[r2SCAN+rVV10] fluorinated wurtzite ZnO(10-10), with 11.9 F per nm², surface Zn atom (bonded to 3 F and O, and to Cl of the adsorbate; 1.4 Å below the adsorbate-free surface's top heavy atom) beside intact adsorbed HfCl4, coverage 0.75 per nm² (remark: the surface is metastable, as it has a lower form; at best metastable, as a reacted form is lower; a bond of the surface opens): length of the shortest zinc–fluorine bond = 1.94 angstrom, largest bond length d(Zn–F) = 2.04 angstrom, length of the Zn–O bond = 2.09 angstrom, Zn–Cl(ads) bond length = 2.47 angstrom